First-principles data

We ran r2SCAN+rVV10 on NiGeSe2 (space group P4mm) (on the lattice of PbGeSe2) and found that its density of states within about 0.2 eV of the Fermi energy is 0.679 states/eV per atom, its mean Fermi speed is 2.743 10⁵ m/s, its electron spin polarization in an energy window around EF is -54.18 % and its largest single-site spin moment (m_max) is 1.062 μB.

When Au3Ag5 (space group Pm) (+2% uniaxial strain along [100]) is calculated with DFT-PBEsol, the density of states within about 0.2 eV of the Fermi energy is 0.289 states/eV per atom, the ΔE vs. the undeformed cell is 1.792 meV/atom and the longitudinal stress in uniaxial tension (+) or compression (−) is 1.685 GPa.

We ran DFT (LDA) on ZrYS2 (space group R-3m, No. 166) (at 9 GPa) and found that its density of states within about 0.2 eV of the Fermi energy is 0.433 states/eV per atom and its mean Fermi speed is 7.921 10⁵ m/s.

When Au2AlSn (space group P-6m2) (-2.25% uniaxial strain along [0001]) is calculated with PW91, the density of states within about 0.2 eV of the Fermi energy is 0.297 states/eV per atom, the mean Fermi speed is 10.46 10⁵ m/s, the ΔE vs. the undeformed cell is 4.183 meV/atom and the longitudinal stress in uniaxial tension (+) or compression (−) is -2.830 GPa.

When a sheet of CdSiSeTe2 (-0.5% uniaxial strain in its plane, at right angles to a shortest lattice vector) is calculated with DFT-PBE (remark: doubtful), the density of states within about 0.2 eV of the Fermi energy is 0.369 states/eV per atom.

We ran DFT-PBE on PtSi (space group F-43m) and found that its density of states within about 0.2 eV of the Fermi energy is 0.411 states/eV per atom, its mean Fermi speed is 9.464 10⁵ m/s, its isotropic shear modulus μ (Hill approximation) is 3.10 GPa, its polycrystalline Young's modulus (Hill) is 9.24 GPa and its relative energy E_rel (reference: Pnma structure) is 261.7 meV/atom.

We ran rev-vdW-DF2 on ordered ReS1.5Se0.5 (space group Cm, No. 8) and found that its density of states within about 0.2 eV of the Fermi energy is 0.277 states/eV per atom.

We ran DFT (LDA) on Al4Pt (space group C2/m, No. 12) (at 10 GPa) and found that its density of states within about 0.2 eV of the Fermi energy is 0.302 states/eV per atom.

When Zr3S4 (space group Cmmm, No. 65) is calculated with GFN1-xTB (tight binding), the density of states within about 0.2 eV of the Fermi energy is 3.555 states/eV per atom.

We ran DFT-PBE on MoZrN2 (space group P-3m1, No. 164) (-2% uniaxial strain along [1-100]) and found that its density of states within about 0.2 eV of the Fermi energy is 0.318 states/eV per atom, its mean Fermi speed is 3.461 10⁵ m/s, its ΔE vs. the undeformed cell is 5.229 meV/atom and its longitudinal stress in uniaxial tension (+) or compression (−) is -7.619 GPa.

When a two-dimensional crystal of GeTe2 is calculated with PBE+SOC (remark: doubtful), the density of states within about 0.2 eV of the Fermi energy is 0.362 states/eV per atom.

We ran DFT-PBEsol on OsK2Cl3Br3 (space group Fmm2, No. 42) and found that its density of states within about 0.2 eV of the Fermi energy is 0.527 states/eV per atom, its electron spin polarization in an energy window around EF is -97.41 % and its largest single-site spin moment (m_max) is 1.297 μB.

When MoVTi2N2 (space group Imm2, No. 44) is calculated with TPSS, the density of states within about 0.2 eV of the Fermi energy is 0.709 states/eV per atom.

We ran DFT-PBE on AgAu (space group R-3m, No. 166) and found that its density of states within about 0.2 eV of the Fermi energy is 0.284 states/eV per atom, its mean Fermi speed is 13.26 10⁵ m/s, its isotropic shear modulus μ (Hill approximation) is 25.28 GPa, its polycrystalline Young's modulus (Hill) is 70.65 GPa, its Poisson's ratio νH in the Hill approximation is 0.397 and its polycrystalline P-wave velocity is 3.232 km/s.

We ran DFT-PBEsol on CuAuZr2Hf2 (space group C2/m, No. 12) (-4.5% biaxial strain in the (010) plane, other dimensions held) and found that its density of states within about 0.2 eV of the Fermi energy is 0.556 states/eV per atom, its ΔE vs. the undeformed cell is 80.70 meV/atom and its mean biaxial stress (tension positive) is -16.25 GPa.

We ran LAK on SnCdPSb (space group R3m, No. 160) and found that its density of states within about 0.2 eV of the Fermi energy is 0.341 states/eV per atom.